First-principles data

With VASP (PBE), we obtain for Cu on the Pd(100) seed (−2% strain, 0.5 ML/s deposition at 450 K) a terrace diffusion barrier of 0.631 eV, a log₁₀ of the nucleation density in islands/cm² of 12.27, an uncovered seed fraction at 1 ML of 0.698 % and an atoms entering the seed layer via the exchange mechanism of 0.1 %. Calculations on Rh(100) homoepitaxy at 700 K and a deposition rate of 3 ML/s with DFT-PBE yield a terrace diffusion barrier of 0.912 eV and an Ea for step descent of 1.21 eV.